## In₂PtIr (space group P4/mmm)
r2SCAN meta-GGA results
D(EF): 0.23 per eV per atom

## Ir₂PdHgO₆ (space group Cmmm)
r2SCAN meta-GGA results
free-carrier plasma frequency: 2.23 eV
root-mean-square Fermi velocity: 2.16 ×10⁵ m/s
ρλ: 23.8 ×10⁻¹⁶ Ω m²
plasma frequency along the direction where it is lowest: 1.67 eV
largest intraband plasma frequency: 2.74 eV
ρλ product along the best axis: 17.9 ×10⁻¹⁶ Ω m²

## Ni7Ge3 (space group C2/m)
r2SCAN meta-GGA results
Re(ε) at 633 nm: -7.1
absorptive part ε2 of the complex permittivity for 633 nm light: 20

## CsAg2SnCl8 (space group P-1)
r2SCAN+rVV10 shifted to the HSE06 gap results
static refractive index n(0): 3.02
electronic dielectric constant: 9.10
n(589 nm): 1.51
double refraction at long wavelengths: 2.353
birefringence at 589 nm: 1.172
photon energy at which the direct absorption coefficient reaches 1 μm⁻¹: 0.74 eV